The reaction SnH4(g) → SnH3* + H* (dissociative adsorption; SnH3 goes to the Ge atom and H to the Si atom) at the two atoms of one dimer (bare Si and bare Ge) on adsorbate-free Si(001)-(2×1) (2.36 nm² cell) was studied in r2SCAN+rVV10, where its d(Sn–Ge) at the TS (bond formed) equals 3.18 angstrom, its d(H–Si) at the TS (bond formed) equals 1.60 angstrom, its R(Sn-H) in the transition-state geometry, bond broken equals 1.98 angstrom and its lower bound on ν‡ (imaginary mode, absolute value) equals 52 cm-1.